DFT results

Crystal, Space group, Case, Method, "Distance from the Fe atom to its nearest neighbour, As (charge +2) [Å]", "Distance from the Fe atom to its nearest neighbour, Al (charge +1) [Å]", "Distance from the Fe atom to its nearest neighbour, Al (charge 0) [Å]"
Al8SbAs7, "F-43m, cubic", "Fe(i) defect, chemically ordered alloy", HSE, 2.48, 2.60, 2.51